Calculated properties

cubic magnesium ruthenium rhodium silicide MgRuRhSi (110) surface (F-43m), film 8.4 angstroms in thickness; DFT-HSE06 (remark: doubtful: it includes the strain energy of another functional's geometry); surface energy σ: 2.01 J m-2
tetragonal strontium manganese antimonide SrMnSb2 (100) surface (P4/nmm), film 8.7 angstroms in thickness; DFT-HSE06 (remark: not the ground state; doubtful: it includes the strain energy of another functional's geometry); surface energy σ: 0.90 J m-2